{"formula": "Cd2MgTe3", "sg": "No. 6", "xc": "r2SCAN+rVV10", "remark": "doubtful: it includes the strain energy of another functional's geometry", "excess enthalpy over a mechanical mixture of R3m MgTe and R3m CdTe [meV per atom]": 1.708}